Computed values

* K₃TaSeTe₃ (space group R3m), uniaxial strain ∥ [0001]: +1%, transverse dimensions constant: r2SCAN meta-GGA me* 0.99 m0
* LaPdZn (space group Pnma), uniaxially strained by +2% along [001]: HSE06 hybrid DFT density of electronic states g(E) within roughly 0.4 eV on either side of the Fermi level 0.486 states/eV per atom, strain energy 1.394 meV/atom, uniaxial stress σ (positive in tension) 0.987 GPa
* BaSrAu₃Pb₄As (space group Pmm2): r2SCAN+SOC density of electronic states g(E) within roughly 0.2 eV on either side of the Fermi level 0.440 states/eV per atom
* Ba₂RuAu (space group R3m): DFT (PBEsol) enthalpy of formation 0.0 eV atom⁻¹
* C₆H₂B₂Cl₂Se₄ (space group P1̄), at p = 2 GPa: r2SCAN+D4 me* 1.06 m0
* Ta₂Ag₉Ni (space group I4/mmm), I4/mmm configuration, 67% heteroatomic pairs: HSE06 hybrid DFT (remark: doubtful: it includes the strain energy of another functional's geometry) enthalpy of formation 0.5 eV atom⁻¹
* AgF₂ (space group Immm), (010) biaxial strain, ε = +4.5%: r2SCAN+rVV10 density of electronic states g(E) within roughly 0.2 eV on either side of the Fermi level 0.584 states/eV per atom, mean Fermi velocity ⟨vF⟩ 2.165 10⁵ m/s
* CuAg₃Mo₂Te₈ (space group F222), (010) biaxial strain, ε = +1%: r2SCAN+rVV10 mean atomic volume 31 Å^3/atom
* Sc₂Hf₂CoIrCu₂ (space group P4̄m2): DFT (PBEsol) density of electronic states g(E) within roughly 0.2 eV on either side of the Fermi level 0.727 states/eV per atom
* Au₇Ni (space group I4/mmm): r2SCAN meta-GGA enthalpy of formation 0.0 eV atom⁻¹
* InGa7Se7S (space group P3m1), at 3 GPa: r2SCAN+D3(BJ) me* 0.36 m0
* PdCu₂Zn₂ (space group R3̄m): r2SCAN meta-GGA enthalpy of formation -0.2 eV atom⁻¹
* Ge₂Sb₄SeTe₇ (space group Pm): evGW@r2SCAN (remark: doubtful) computed direct gap Eg,dir 0.417 eV
* Ba2Sr2Se3Te (space group I4/mmm), at 2 GPa: r2SCAN meta-GGA computed direct gap Eg,dir 2.147 eV
* hexagonal SrNiO3 (space group P63/mmc), +0.8% biaxial strain in the (11-20) plane: AM05 (remark: doubtful) me* 1.25 m0
* PdNi₂ (space group C2/m): PET-OMat-S (machine-learned potential) VRH shear modulus G 65.88 GPa, VRH-averaged elastic modulus E 176.7 GPa, isotropic Poisson ratio (VRH) 0.341, polycrystalline longitudinal sound velocity 5.232 km/s, aggregate shear-wave velocity VS 2.569 km/s, elastic-constant Debye temperature TD 371.0 K